{"compound": "TaW₅Mo₄", "space_group": "P4/mmm, tetragonal", "system": "under biaxial strain of +3% in the (001) plane, other dimensions fixed", "method": "r2SCAN", "mean distance to the closest neighbouring atom [Å]": 2.798, "shortest W nearest-neighbour distance [Å]": 2.787, "largest W–ligand distance in the first coordination shell [Å]": 2.844}
{"compound": "Cr4AgHgSe8", "space_group": "F-43m", "system": "spins up-up-down-down", "method": "PBEsol", "mean distance to the closest neighbouring atom [Å]": 2.508}